{"formula": "(013) orthorhombic dicobalt silicide surface", "xc": "RPBE", "H adsorption energy (RPBE) [eV]": -0.59, "N adsorption energy (RPBE) [eV]": -0.20, "difference in energy of adsorption (H minus N) at the GGA-RPBE level [eV]": -0.39}
{"formula": "(011̄8) Bi₄CuNiMg₂Sm₂ surface", "sg": "R3m", "xc": "RPBE", "remark": "relaxed again to a volume 12% larger than its try's", "H adsorption energy (RPBE) [eV]": -0.14}
{"formula": "(121) Pd₄Ni surface", "sg": "I4/m", "case": "slab: large", "xc": "RPBE", "H adsorption energy (RPBE) [eV]": -0.37, "O adsorption energy (RPBE) [eV]": 1.02, "difference in energy of adsorption (H minus O) at the GGA-RPBE level [eV]": -1.39}
{"formula": "(010) PtMn₂Zn₃₆HgTe₄₀ surface", "sg": "Pm", "xc": "RPBE", "remark": "relaxed again to a volume 9% larger than its try's", "H adsorption energy (RPBE) [eV]": -0.05, "ΔE_CO* (RPBE) [eV]": -1.06, "E_ads(H) − E_ads(CO) (RPBE) [eV]": 1.01}
{"formula": "(111) L12 Pd₃Co surface", "xc": "RPBE", "H adsorption energy (RPBE) [eV]": -0.29, "ΔE_OH* (RPBE) [eV]": 0.38, "E_ads(H) − E_ads(OH) (RPBE) [eV]": -0.66}
{"formula": "(001) Ni₅NaGe₃ surface", "sg": "P4/mmm", "xc": "RPBE", "H adsorption energy (RPBE) [eV]": 0.08}
{"formula": "CaNd6N7", "sg": "R-3", "case": "(3-2-12) surface, slab: large", "xc": "RPBE", "H adsorption energy (RPBE) [eV]": -1.67, "Cl adsorption energy (RPBE) [eV]": -0.62, "difference in energy of adsorption (H minus Cl) at the GGA-RPBE level [eV]": -1.05}
{"formula": "(112̄0) CdBaOTe surface", "sg": "R3m", "xc": "RPBE", "remark": "relaxed again to a volume 13% larger than its try's", "H adsorption energy (RPBE) [eV]": 0.08}